DFT results

formula; system; method; vacancy-induced change in total magnetic moment [μ_B]
olivine-type Na2ZnCl4; neutral V_{Zn} center; r2SCAN+rVV10; 0.00